Calculations on Pb2Sn2S2TeSe [Pm] (1/1 superlattice) with DFT (PBEsol) yield a mean distance from Te to its 6 nearest neighbours of 3.115 Å and a mean distance from Se to its 6 nearest neighbours of 3.052 Å.